First-principles data

1. Ca₂MnTcO₆ in P2₁/m, No. 11: r2SCAN+U (remark: the magnetic order is undecided) net moment 0.32 μB/atom
2. In4Se3 in Pnnm: r2SCAN+rVV10 volume 27.7 Å³/atom
3. ZrH (zirconium monohydride) in Fm-3m, No. 225, treated as non-magnetic: r²SCAN density 5.85 g/cm³, cohesive energy 4.45 eV/atom, states at Fermi level 0.749 per eV per atom
4. quartz-type boron orthophosphate: r²SCAN density 3.06 g/cm³, energy above competing phases 27 meV/atom, cohesive energy 5.94 eV/atom; vs expt.: density = 3.05 g/cm³ (quartz type, sink-float)